interstitial F near the a-Al2O3/a-InGaZn4O7 interface, within the a-InGaZn4O7 film, 7.0 Å away from interface no. 1, (1 In, 1 Zn)-coordinated at net charge +1, (1 In, 1 Zn)-coordinated at net charge -1
functional: HSE06
remark: one site in one model; a metastable level; the glass itself may hold the carrier; involves a charge at which the stack's own anions bond to each other; this method missed its lab check
(+1/0) charge transition level above the VBM of amorphous InGaZn4O7: 1.67 eV
trap depth below the conduction band of amorphous InGaZn4O7, +1/0 transition: 0.81 eV
(+1/0) charge transition level above the VBM of amorphous Al2O3: 1.32 eV
trap depth below the conduction band of amorphous Al2O3, +1/0 transition: 4.12 eV

oxygen vacancy with incorporated nitrogen near the interface between amorphous HfO2 and the amorphous InGaZn4O7 beneath it, 0.9 Å into the a-InGaZn4O7 from interface 2
functional: HISS
remark: one site in one model; the defect moves or rebonds away from this site; includes a wider rearrangement of the stack; the same calculation in HSE06 missed its lab check
(+5/+4) charge transition level above the VBM of amorphous InGaZn4O7: 1.53 eV